r²SCAN+U gives Mn1 O6 Y3 [No. 14] a density ρ of 5.48 g cm⁻³ and a decomposition energy (negative if stable) of 114 meV atom⁻¹.
r²SCAN+rVV10 predicts that Ge1 Ni3 S5 [No. 11] has a density ρ of 4.39 g cm⁻³, a decomposition energy (negative if stable) of 55 meV atom⁻¹, a cohesive energy of 4.22 eV per atom and a DOS at the Fermi level of 0.17 per eV per atom.
r²SCAN predicts that Ca1 O5 Si1 Tc1 [No. 15] has a density ρ of 4.31 g cm⁻³, a decomposition energy (negative if stable) of 1 meV atom⁻¹ and a cohesive energy of 6.07 eV per atom.
r²SCAN+rVV10 gives Ga1 In1 Se1 [No. 12] a density ρ of 5.54 g cm⁻³, a decomposition energy (negative if stable) of 121 meV atom⁻¹, a cohesive energy of 3.12 eV per atom and a DOS at the Fermi level of 0.02 per eV per atom.
r²SCAN gives Ir1 Li2 Se5 Te1 [No. 2] a density ρ of 5.98 g cm⁻³, a decomposition energy (negative if stable) of 55 meV atom⁻¹, a cohesive energy of 3.38 eV per atom and a DOS at the Fermi level of 0.17 per eV per atom.
Experiment gives Al2 Ba3 N4 (orthorhombic, Pnna) a density of 5.457 g/cm³ (single crystal, calculated from lattice parameters). r²SCAN gives Al2 Ba3 N4 [No. 62] a density ρ of 5.45 g cm⁻³ and a cohesive energy of 4.72 eV per atom.
r²SCAN gives BaSiAs2S6 [C2] (no spin) a density ρ of 2.90 g cm⁻³ and a cohesive energy of 3.85 eV per atom.
r²SCAN+rVV10 predicts that Cu4 Hg1 Si2 Te7 [No. 5] has a density ρ of 6.23 g cm⁻³, a decomposition energy (negative if stable) of 11 meV atom⁻¹ and a cohesive energy of 3.27 eV per atom.